Simulation summary

We ran PBEsol on monoclinic K2GaAlO4 in P2/m (remark: without LO-TO splitting) and found that its highest Γ-point phonon frequency is 569 cm^-1.
We ran HSE06 on orthorhombic MgCd2Zn2S5 in Imm2 (+1% biaxial strain parallel to (001), zero out-of-plane strain) and found that its calculated electronic band gap is 2.70 eV.
When trigonal AgTlSnCl6 in P312 is calculated with SevenNet-l3i5 (machine-learned potential), the atomic volume is 31.7 Å³ per atom.
When orthorhombic TiVC in Pmn2_1 is calculated with LDA, the atomic volume is 11.5 Å³ per atom.
When tetragonal Rh4Cu in I4/m is calculated with rMS-RPBEl, the atomic volume is 13.3 Å³ per atom.
When K5H4Cl in Immm (on the lattice of Rb5H4Cl) is calculated with SOGGA, the static dielectric constant ε_0 is 16.7.
We ran GAM on monoclinic YGe in P2_1/m and found that its density of electronic states g(E) within roughly 0.4 eV on either side of the Fermi level is 0.501 states/eV per atom.
When trigonal HfTi3Zn2 in P-3m1 is calculated with HSE06, the calculated electronic band gap is 0.00 eV.